We ran r2SCAN on r2SCAN+rVV10 geometries on a C atom (bonded to 3 H and C; one of 3 alike) of gaseous tris(methylcyclopentadienyl)scandium (Sc(MeCp)3) (free gas-phase molecule) and found that its initial-state Bader charge of C (no core hole) is 0.04 e and its QTAIM charge of C in the presence of the core hole, including the hole's charge is -1.11 e.

We ran r2SCAN ΔSCF on As_Al in AlN (charge +2, atom: Al with 4 N at 1.86 to 1.97 Å, 3.2 Å from the defect) (remark: such values missed their lab check, which had only other elements) and found that its Al 2p binding energy shift with respect to the pristine bulk is 1.16 eV, its Al 2p initial-state CLS vs. defect-free bulk is 1.15 eV and its final-state relaxation contribution to the Al 2p BE shift from the perfect-lattice value is 0.01 eV.

We ran DD-r2SCAN on Co_Al in AlAs (total magnetization (μB): 2 for q = 0, 3 for q = -1) (remark: the carrier changes its orbital on the way; such barriers missed their lab check, and real ones can be far lower) and found that its non-radiative hole-capture barrier by Marcus theory, starting from charge state -1 is 0.11 eV.

We ran RPBE//rev-vdW-DF2 on decomposition of adsorbed RhCl(PF3) to adsorbed RhCl and adsorbed PF3 on the Rh(211) surface (remark: this method puts whole depositions too far uphill) and found that its reaction energy E_rxn, non-interacting separate adsorbates is -0.29 eV.

When a Ga atom (neighbours O at 1.85, 1.86, 1.86 and 1.90 Å; nearest metal In at 2.82 Å; 2.33 Å from the defect) at interstitial H (charge 0; as H on metal; nearest metals In at 2.3 Å, Ga at 2.3 Å, In at 2.4 Å, Ga at 2.4 Å and Ga at 2.9 Å) in In-Ga-Zn oxide (amorphous, 2:2:1 metal atomic ratio) is calculated with HSE06 on r2SCAN geometries (remark: a learned potential made the glass; this form is never the stable one in HSE06), the site-projected s spin magnetisation (PAW sphere) is -0.004 electrons, the p spin population ρp inside the atom's PAW sphere is -0.005 electrons and the local d spin magnetization in the PAW sphere is 0.002 electrons.

We ran DFT (r2SCAN) on the intrinsic stacking fault on (111) in a random diamond-cubic Si0.917Sn0.083 alloy (no segregation) (remark: this method missed its lab check) and found that its fault energy is 48.2 mJ/m².

When WCl5 on the bare NiAl(110) surface (adsorbed without dissociation, 1.08/nm²) is calculated with vdW-DF2 (remark: the same calculation in r2SCAN+rVV10 missed its lab check), the energy of adsorption, negative when adsorption is favorable is -1.60 eV.

When CH2CN surface species on a CoSi2(111) slab with silicon termination is calculated with RPBE//rev-vdW-DF2 (remark: the same calculation in rev-vdW-DF2 missed its lab check), the formation energy (gas-phase references: CH4, NH3, H2) is 3.92 eV.

We ran DFT (r2SCAN) on an In atom (bonded to 5 O; to 6 O without the defect; 2.64 Å from the defect) at an O vacancy (charge 0; the missing O was bonded to 3 In and 1 Ga; nearest metals In at 2.1 Å, In at 2.1 Å, Ga at 2.2 Å, In at 2.4 Å and In at 2.6 Å) in In-Ga-Zn oxide (amorphous, 3:1:1 metal atomic ratio) (remark: such values missed their lab check, which had only other elements; a learned potential made the glass; it may ionize in a larger cell) and found that its QCC C_Q for In-115 is -142 MHz and its quadrupolar asymmetry parameter ηQ is 0.82.

We ran LAK on r2SCAN geometries on a Zn atom (bonded to 4 O; 3.84 Å from the defect) at an O vacancy holding two H (charge +2; as one H on metal and a hydroxyl; the missing O was bonded to 2 In and 1 Zn; nearest metals Zn at 1.9 Å, In at 2.0 Å, In at 2.3 Å, In at 3.2 Å and In at 3.4 Å) in amorphous InZnO_x (In/Zn = 1/1) (remark: such values missed their lab check; a learned potential made the glass) and found that its ⁶⁷Zn C_Q is 24.8 MHz.

When a shorted capacitor of polar (Pca21) Hf0.5Zr0.5O2 (001) between TiN(110) electrodes (8 cation planes thick, ordered alloy, rock-salt TiN strained to fit the film, abrupt single-domain model, polarization counted from cubic fluorite) is calculated with LDA on r2SCAN+rVV10 geometries (remark: the same calculation in r2SCAN+rVV10 missed its lab check; includes any change in the interface's bonding), the change in the interfacial barrier EC − EF on ferroelectric switching (P away from minus toward the electrode) is 1.06 eV.

We ran r2SCAN+rVV10 on Sn-alloyed BaTiO3 perovskite with 2 Sn on the Ti sublattice per 8 formula units (SG Cm, 1 SQS, stress = 0, pseudocubic a ≤ b ≤ c) (remark: this method missed its lab check; the cell is polar, so this may be a frozen ferroelectric's response) and found that its frequency of the a-polarised soft phonon is 225 cm^-1, its soft-mode frequency (E ∥ b) is 225 cm^-1, its soft phonon frequency for polarization along c is 176 cm^-1, its relative contribution of the soft mode to the lattice dielectric constant along a is 0.37, its soft-mode dielectric strength normalised to the sum over all polar phonons (E ∥ b) is 0.37 and its relative weight of the soft mode in the phonon part of the permittivity (E ∥ c) is 0.18.

When one impact of a neutral 35 eV Ar atom on bare (100) face of Si with tilted dimers in p(2×2) periodicity (normal incidence, aimed 0.1 Å from the topmost Si atom, impact parameters 0.10 Å to top-layer Si and 1.82 Å to Si lying 1.4 Å below the top, slab temperature 0 K, depth measured from the topmost host atom (negative above it)) is calculated with r2SCAN molecular dynamics (remark: one trajectory, not a mean), the total kinetic energy of the slab atoms after 1 fs is 0.00 eV, the total kinetic energy of the slab atoms after 6 fs is 0.00 eV, the total kinetic energy of the slab atoms after 11 fs is 0.01 eV, the total kinetic energy of the slab atoms after 16.2 fs is 0.22 eV, the total kinetic energy of the slab atoms after 22 fs is 7.41 eV and the total kinetic energy of the slab atoms after 42 fs is 26.42 eV.

We ran DFT (r2SCAN) on a Ga atom (bonded to 4 O; 3.89 Å from the defect) at interstitial H (charge -1; as H on metal; nearest metals Zn at 1.6 Å, Ga at 1.8 Å, In at 3.0 Å, In at 3.2 Å and Zn at 3.3 Å) in In-Ga-Zn oxide (amorphous, 2:1:1 metal atomic ratio) (remark: not checked against measurements; a learned potential made the glass; usually not the lowest form at this charge; without the cell's charged background, about 0.2 eV higher per unit of positive charge; with the core hole its sign may differ) and found that its Ga 1s binding energy shift in the initial-state approximation, relative to the Ga mean in the pristine film is -0.28 eV and its initial-state Ga 1s core-level binding energy shift relative to the same atom in the defect-free structure is -0.16 eV.

When H2 adsorbed on amorphous MoO3 with 4.1 OH per nm² (a model of molybdenum's native oxide), carrying the product of O-H* + MoO2Cl2 → O-MoO2Cl* + HCl (1.46 nm² supercell) is calculated with transition-state theory on HSE06-D3(BJ)//r2SCAN+rVV10 (remark: not checked against measurements; one patch of a glass that a learned potential made; the precursor's own reaction is doubtful), the log10 k_des (k_des in s⁻¹) for desorption of the intact molecule at 150 °C is 12.2, the log10 k_des (k_des in s⁻¹) for desorption of the intact molecule at 250 °C is 12.1, the log10 k_des (k_des in s⁻¹) for desorption of the intact molecule at 350 °C is 12.0 and the log10 k_des (k_des in s⁻¹) for desorption of the intact molecule at 450 °C is 11.9.

We ran transition-state theory on r2SCAN+rVV10 on the reaction O-H* + Zr(NMe2)4 → O-Zr(NMe2)3* + HNMe2 (Zr(NMe2)4 = tetrakis(dimethylamido)zirconium) at a full inhibitor layer of (dimethylamino)trimethylsilane (bound by SiMe3(NMe2) + H* → SiC3H9* + C2H7N; 3.0 per nm²), less one molecule per cell, on hydroxylated monoclinic ZrO2 (-111) surface with a bridging OH density of 4.5 nm⁻² (1.33 nm² periodic slab, gas held at 10 Pa) (remark: not checked against measurements; a higher saddle may lie on the way; an unconfirmed saddle; with estimated vibrations) and found that its Arrhenius activation energy of the surface reaction starting from the adsorbed state at 250 °C is 0.54 eV, its log10 of the frequency factor for reaction of the adsorbed molecule in s⁻¹ at 250 °C is 13.1, its log10(k/s⁻¹) from the adsorbed state at 250 °C is 7.8, its lg(k_rev/s⁻¹), T = 250 °C is 5.0 and its log10 of the probability of reaction per gas-surface collision at 250 °C is -4.5.

We ran ωB97M-V//ωB97X-D3(BJ) on Cl⁻ formation from gas-phase MnCl(CO)4⁻ by neutral loss of Mn(CO)4 (remark: not checked against measurements; a ground state's spin is unsure) and found that its dissociation energy D_0 is 2.55 eV.

We ran ωB97X-D3(BJ) on gaseous SI2 (name: sulfur diiodide) and found that its vibrational wavenumber in the harmonic approximation (mode 1 out of 3, lowest first) is 96 cm^-1, its vibrational wavenumber in the harmonic approximation (mode 2 out of 3, lowest first) is 378 cm^-1 and its vibrational wavenumber in the harmonic approximation (mode 3 out of 3, lowest first) is 413 cm^-1.

When a pair of neutral Ge and Ir atoms in vacuum (lowest state found, E_int/Vnn, with Vnn the nuclear repulsion energy) is calculated with scalar-relativistic r2SCAN (remark: not checked against measurements; lacks spin-orbit coupling, which matters here), the screening function at r = 1 Å is 0.00525, the screening function at r = 1.1 Å is 0.00360, the screening function at r = 1.2 Å is 0.00241, the screening function at r = 1.3 Å is 0.00157, the screening function at r = 1.4 Å is 0.000987 and the screening function at r = 1.5 Å is 0.000573.

When the reaction SiClN(CH3)2* → N(CH3)2* + SiCl* on Si-terminated NbSi2(10-12) is calculated with RPBE//rev-vdW-DF2 (remark: not checked against measurements), the reaction energy E_rxn, non-interacting separate adsorbates is -0.40 eV.

We ran B3LYP-D4/C-PCM on the first transition state in the aqueous cleavage of the Si-Ge bond of Si(GeH3)2(OH)-GeH3 (a cluster model of SiGe) by water (3 further explicit waters, in pure water, associative path; at this point: Si-O forms and H transfer) and found that its Si-Ge bond distance (bond to the leaving group) is 2.607 Å, its abs(ν_imag) is 105 cm^-1, its bond-forming Si–O distance is 1.848 Å and its ∠(incoming group···central atom–leaving group) is 177 °.

When an In atom (bonded to 5 O and 1 H; to 6 O without the defect; 1.94 Å from the defect) at an O vacancy holding two H (charge +2; as one H on metal and a hydroxyl; the missing O was bonded to 1 In and 3 Zn; nearest metals Zn at 1.9 Å, In at 1.9 Å, Zn at 2.0 Å, Zn at 3.1 Å and Zn at 3.2 Å) in amorphous InGaZnO4 of low density (4.75 g/cm³) is calculated with HSE06 on r2SCAN geometries (remark: such values missed their lab check, which had only other elements; a learned potential made the glass), the QCC C_Q for In-115 is 90 MHz.

When the gas-phase dissociative electron attachment e⁻ + SnCl(OMe) → SnCl⁻ + OCH3 is calculated with B2GP-PLYP-D3(BJ)//ωB97X-D3(BJ) (remark: not checked against measurements), the thermodynamic energy threshold E_thr at 0 K is 2.20 eV.

We ran RPBE on a Si dangling orbital (•Si≡Ge2Si) in the near-interface region of HfO2/SiO2 on (001)-oriented Si0.75Ge0.25 strained to the Si lattice (0.6 Å into the Si0.75Ge0.25 from interface 4, the lower (001) face of Si0.75Ge0.25 against SiO2, total charge 0, reaction: Si-H + H′2 → Si-H′ + HH′) (remark: one path at one site in one model; the same calculation in HSE06 missed its lab check) and found that its energy of the reaction's starting structure, taking the isolated uncharged passivated site plus H2 in vacuum as zero is 0.66 eV, its saddle-point energy measured from the neutral passivated site and a gas-phase H2 molecule at infinite separation is 3.10 eV and its final-state energy minus the summed energies of the separate neutral passivated site and gas-phase H2 molecule is 0.66 eV.

We ran rev-vdW-DF2 on *CH3C(CH2)CH2 → *CH3C(CH)CH2 + *H over Mo(321) (remark: not checked against measurements) and found that its reaction energy E_rxn, non-interacting separate adsorbates is -0.30 eV.

When a lone tin adatom on monolayer MoS2 is calculated with transition-state theory on HSE06//r2SCAN+rVV10 with r2SCAN+rVV10's prefactor (remark: the same calculation in r2SCAN+rVV10 missed its lab check on barriers; functionals disagree on its spin), the jump rate per path along the easiest diffusion direction at 25 °C is 3.2e+08 s⁻¹, the jump rate per path along the easiest diffusion direction at 100 °C is 1.3e+09 s⁻¹, the jump rate per path along the easiest diffusion direction at 250 °C is 6.2e+09 s⁻¹ and the jump rate per path along the easiest diffusion direction at 400 °C is 1.5e+10 s⁻¹.

We ran a collision-limit estimate on r2SCAN-D4//PBE0-D3(BJ) on the gas-phase reaction Si(CH2tBu)F3 → SiF3 + CH2tBu (remark: not checked against measurements) and found that its upper-limit estimate of log10(k∞ / s⁻¹) at T = 200 °C is -22.0, its upper-limit estimate of log10(k∞ / s⁻¹) at T = 300 °C is -14.7 and its upper-limit estimate of log10(k∞ / s⁻¹) at T = 400 °C is -9.5.

We ran hybrid DFT (HSE06) on an O vacancy with added H near the interface of SiO2 on Si(001) (model 2) (0.8 Å from interface 1 on the Si side) (remark: one site in one model; not checked against measurements) and found that its Eb vs. free H atom (EF = EV of Si, positive if bound) is 2.13 eV.

We ran r2SCAN+rVV10 on HF over fluorinated rutile GeO2(110) bearing F at 5.6 nm⁻² in terminal and 5.6 nm⁻² in bridging sites (adsorbed without dissociation, 0.93/nm²) and found that its E_def(surface) is 0.02 eV, its deformation energy of the adsorbate is 0.00 eV, its interaction energy of adsorbate and substrate frozen in their adsorbed geometries is -0.37 eV, its nonlocal dispersion contribution to the adsorption energy is -0.08 eV, its change in zero-point energy upon adsorption is 0.06 eV and its highest harmonic wavenumber of the adsorbate is 3909 cm^-1.

We ran ωB97M-V/SMD//B3LYP-D4 with no outer waters on the formation of the neutral aqueous complex [ZnF2(H2O)4] from [ZnF(H2O)5]⁺ and F⁻ with release of H2O (remark: this method missed its lab check; the method's mean absolute error on like measurements is 8.1 log units) and found that its log₁₀ K_bind (25 °C) is 11.4 and its ΔrG° at 25 °C is -64.9 kJ/mol.

When an ordered monolayer of the thiol C8H18S (R-SH → RS* + ½ H2, R = octyl) on clean ruthenium (0001) surface (areal density 5.29 nm⁻², 1-molecule supercell) is calculated with rev-vdW-DF2 (remark: this kind of calculation missed its lab check; such tilts were far too large), the tail tilt angle θ from the surface normal is 30 °.

When a vacant Ga site holding 3 added H near the interface between amorphous HfO2 and the amorphous InGa3Zn2O8 beneath it (distance from interface 1 into the amorphous InGa3Zn2O8: 3.0 Å) is calculated with HISS (remark: one site in one model; includes a wider rearrangement of the stack; the same calculation in HSE06 missed its lab check), the (+3/0) charge transition level above the VBM of amorphous InGa3Zn2O8 is 2.11 eV.